Sn2GeC (P-6m2) by PET-OMAD-S (machine-learned potential) → formation energy 0.62 eV per atom
C14H10Sb4 (P-1) by r2SCAN+D4 (remark: doubtful: it includes the strain energy of another functional's geometry) → formation energy 0.16 eV per atom
SrLi2Se2 (I41/amd) by DFT (PBEsol) → formation energy -1.41 eV per atom
MoTa4Se10 (Cm) by r2SCAN+D3(BJ) → formation energy -0.90 eV per atom
MnK2FCl4 (P4/mmm) by DFT-LDA (remark: doubtful: it includes the strain energy of another functional's geometry) → formation energy -1.88 eV per atom
RuRh6Cr (P4/mmm) by DFT (PBEsol) → formation energy -0.03 eV per atom
BiVLuO (Pmma) by DFT (PBEsol) → formation energy -1.34 eV per atom
GaTa8P3 (P422) by DFT-LDA (remark: doubtful: it includes the strain energy of another functional's geometry) → formation energy -0.60 eV per atom
Co6NiRu (Pmm2) by BEEF-vdW (remark: doubtful: it includes the strain energy of another functional's geometry) → formation energy 0.09 eV per atom
magnesium orthostannate (I-42d) by DFT-LDA (remark: doubtful: it includes the strain energy of another functional's geometry) → formation energy -2.42 eV per atom
ZrWSTe3 (P3m1) by r2SCAN+rVV10 → formation energy -0.53 eV per atom
NaCuSe (P63/mmc) by HSE06 hybrid DFT (remark: doubtful: it includes the strain energy of another functional's geometry) → formation energy -0.78 eV per atom
Ga4CoIrSc2 (Amm2) by r2SCAN meta-GGA → formation energy -0.66 eV per atom
Nb2Ta2SrO11 (Cm) by r2SCAN meta-GGA → formation energy -3.08 eV per atom
C24H20ClNO2Se2 (P-1) by r2SCAN+D3(BJ) → formation energy -0.09 eV per atom
Cu6Pt5Ni3Co2 (P1), P1 order with 41% unlike pairs by HSE06 hybrid DFT (remark: doubtful: it includes the strain energy of another functional's geometry) → formation energy -0.15 eV per atom
Y2Mg2O5 (P63/mmc) by r2SCAN meta-GGA → formation energy -3.30 eV per atom
C16H22Br6F2N2Si (P-1) by DFT-LDA → formation energy -0.40 eV per atom
Sc4SbS3 (Pmm2) by MACE-MPA-0 (machine-learned potential) → formation energy -1.53 eV per atom
PdHf3 (Pm-3n) by RPA@r2SCAN → formation energy -0.24 eV per atom
NiPtIrSi3 (Pmm2) by PET-OMat-S (machine-learned potential) → formation energy -0.38 eV per atom
Li8Si (I4/mmm) by DFT (PBEsol) → formation energy -0.09 eV per atom
SnCu2Se2Te (Imm2) by PET-MAD-S 1.6 (machine-learned potential) → formation energy -0.28 eV per atom
GaNi5Ti4 (P4/mmm) by PET-OMat-S (machine-learned potential) → formation energy -0.38 eV per atom
tantalum trisulfide (P21/m) by r2SCAN+D3(BJ) → formation energy -1.01 eV per atom
Ti3S5 (C2/c) by r2SCAN meta-GGA → formation energy -1.54 eV per atom
Cd2SnS3 (Immm) by DFT-LDA (remark: doubtful: it includes the strain energy of another functional's geometry) → formation energy -0.55 eV per atom
NaKPo (P4/nmm) by HSE06 hybrid DFT → formation energy -1.00 eV per atom
TiIr3SiGe (P-6m2) by RPA@r2SCAN → formation energy -0.11 eV per atom
SnAu2Cu2 (P3m1) by PET-MAD-S 1.6 (machine-learned potential) → formation energy 0.00 eV per atom
ZnLiNaS2 (P3m1) by RPA@r2SCAN → formation energy -1.36 eV per atom
A15 niobium-germanium by DFT (PBEsol) → formation energy -0.34 eV per atom